Task: estimate the PBEsol result for LiSr4Ta2NbO12 (I4/mmm) (remark: doubtful: the cell and its end members may not have kept one structure).
Answer: mixing energy relative to LiSr4Ta3O12 and LiSr4Nb3O12 in the Im-3m structure -0.283 meV per atom